Computed values

DFT (LDA) gives antipolar orthorhombic (Pbca) ZrO2 with Ga on 3.12% of the cation sites and Ta on 3.12% of the cation sites (stress-free, one quasi-random Zr30GaTaO64 cell) (remark: not checked against measurements) a shortest edge length of the pseudo-cubic unit cell of 4.976 angstrom, a median of the three pseudocubic lattice parameters of 5.020 angstrom and a max(a$_{pc}$, b$_{pc}$, c$_{pc}$) of 5.195 angstrom. HSE06 (relaxed in HSE06) gives H_i defect in amorphous Ga-Zn oxide, cation ratio Ga:Zn = 1:1 (remark: a learned potential made the glass; not checked against measurements; in r2SCAN it would probably ionise first at some sites) a σ of the lowest single-hop E$_m$ over sites (H transfer from metal to metal, charge -1) of 0.43 eV. r2SCAN on r2SCAN+rVV10 geometries gives the 4-cation-layer free-standing (0001) slab of hexagonal wurtzite ZnO (P63mc) (2×2 cell, with 2 × (OH⁻ added on the positive face and H⁺ added on the negative face) per 36 Å² cell) (remark: not checked against measurements; rough, as the bare film leaves this phase) a formation energy per pair of surface charges from the clean film and H$_2$O (negative when energetically favoured) of -1.741 eV. rev-vdW-DF2 gives GeBr$_4$ as a crystalline solid (molecular crystal, space group Pa-3, 8 formula units per primitive cell) (remark: this method missed its lab check on differences between like compounds; probably too high, as the crystal has no thermal expansion or disorder) a ΔS$_{sub}$(298 K, 1 bar) of 160 J/(mol K).